DFT results

[r²SCAN+rVV10] Pca21 Y:HfO2 (6.25% Y on the cation sublattice, 1.56% compensating V_O on the O sublattice, dopants filling adjacent (001) cation planes in sequence), Hf30Y2O63 periodic cell, no epitaxial constraint, relaxed lattice: density ρ = 10.149 g/cm³, effective frequency of the polar phonons = 304 cm-1
[LAK on r²SCAN geometries] amorphous Ga-Zn oxide (Ga:Zn = 1:5), O atom (bonded to 4 Zn; 3.74 Å from the defect) at an O vacancy (charge +2; the missing O was bonded to 4 Zn; nearest metals Zn at 2.4 Å, Zn at 2.5 Å, Zn at 2.5 Å, Zn at 2.7 Å and Zn at 3.6 Å) (remark: such values missed their lab check; a learned potential made the glass): ¹⁷O C_Q = 2.66 MHz